Computed values

Within rev-vdW-DF2, ZrPt2Se6 (C2/m) (remark: doubtful: the gap is so narrow that the bands may be inverted) is found to have a mean electron effective mass of 0.47 m_e.
Within HISS, C₆FI₂N₃O₆ (C2, No. 5) (remark: doubtful) is found to have a mean electron effective mass of 7.30 m_e.
Rb2Cu2TiS4 (P42/mcm) was studied in DFT-r2SCAN, where its mean electron effective mass equals 0.93 m_e.
Within mTASK, CdTe (R-3m, No. 166) is found to have a mean electron effective mass of 0.19 m_e. In the lab, CdTe (zincblende, F-43m) shows an electron mass of 0.11 m_e (300 K).
Within rev-vdW-DF2, GaSbSe (Cm, No. 8) (at p = 2 GPa) is found to have a mean electron effective mass of 0.55 m_e.
alpha-Bi₂O₃ (+1% uniaxial strain parallel to [100]) was studied in DFT-PBEsol, where its mean electron effective mass equals 0.87 m_e.
Within DFT-r2SCAN, KAgCrO₄ (I-4, No. 82) (remark: doubtful: it relaxed to a cell whose proportions differ from the given one's by over 8%) is found to have a mean electron effective mass of 1.48 m_e.
Within DFT-r2SCAN, LiLa2AuO2Te2 (P-4m2) is found to have a mean electron effective mass of 2.88 m_e.
CaIn₂Po₄ (I422, No. 97) was studied in TASK, where its mean electron effective mass equals 0.19 m_e.
Cu₂TiS₃ (Cc, No. 9) was studied in DFT-PBEsol, where its mean electron effective mass equals 0.90 m_e.
Within r2SCAN+D4, Rb₄KNaSb₂ (P-6m2, No. 187) is found to have a mean electron effective mass of 0.15 m_e.
LuNbO4 (I41/a) (on the lattice of LuBiO4) was studied in DFT-HSE06, where its mean electron effective mass equals 2.01 m_e.